Simulation summary

| Compound | System | Theory | Remark | Result |
|---|---|---|---|---|
| the gas-phase dissociative electron attachment e⁻ + MnOBr → MnO⁻ + Br | - | CCSD(T)//ωB97X-D3(BJ) | not checked against measurements; spin-contaminated | thermochemical reaction threshold ΔE(0 K) 1.74 eV |
| gas-phase reaction SbH2(NHMe) → SbH2 + NHMe | - | CCSD(T)//PBE0-D3(BJ) | not checked against measurements | bond dissociation enthalpy (BDE) at 298 K 229.9 kJ/mol |
| gaseous NbCl5(CO) | name: carbonylpentachloroniobium | ωB97X-D3(BJ) | - | maximum Cl–Nb–Cl valence angle 159 degrees |
| amorphous phase of InGaZnO₄ (3 K/ps quench) | O atom (bonded to 3 In and 1 Zn; 3.68 Å from the defect) at interstitial H (charge +1; as a hydroxyl; nearest metals In at 2.5 Å, In at 2.7 Å, In at 2.7 Å, Zn at 2.7 Å and Ga at 2.7 Å) | r2SCAN | such values missed their lab check; a learned potential made the glass | ¹⁷O quadrupolar coupling constant C_Q -2.58 MHz; ηQ 0.44 |